GAM gives TiCoCuZn (F-43m) (remark: doubtful) a shear modulus (Hill average) of 55.72 GPa, a Young's modulus (Hill average) of 143.6 GPa, an elastic constant C11 of 143.6 GPa, an elastic constant C12 of 98.04 GPa, an elastic constant C44 of 99.86 GPa and a Poisson's ratio (Hill average) of 0.289.